Simulation summary

Crystal  System  Theory  Remark  Result
hydroxylated bixbyite In2O3(111) substrate with 3.4 × 10¹⁴ bridging OH groups/cm²  C atom (in C6H18HfN3; bonded to 3 H and N; one of 6 alike) of the adsorbed product of the step O-H* + Hf(NMe2)4 → O-Hf(NMe2)3* + HNMe2, surface coverage 0.56 nm⁻²  r2SCAN ΔSCF on r2SCAN+rVV10 geometries  not checked against measurements; the product may have lower forms  core-level C 1s binding-energy shift (relative to C bonded to 3 H and N in gaseous Hf(NMe2)4, a mean over 8 such atoms) -1.35 eV; initial-state part of the C 1s shift (relative to C bonded to 3 H and N in gaseous Hf(NMe2)4, a mean over 8 such atoms) -0.45 eV; final-state (screening) part of the C 1s shift (relative to C bonded to 3 H and N in gaseous Hf(NMe2)4, a mean over 8 such atoms) -0.90 eV
clean (111) surface of copper  Ge atom (bonded to 4 O, and to Cu of the surface) of intact adsorbed Ge(OMe)4, surface coverage 1.14 nm⁻²  r2SCAN+rVV10  at best metastable, as a reacted form is lower  shortest bond length Ge-O 1.79 Å; longest bond length Ge-O 2.05 Å; bond length Ge-Cu (to the surface) 2.35 Å; height above the adsorbate-free surface's top heavy atom 2.2 Å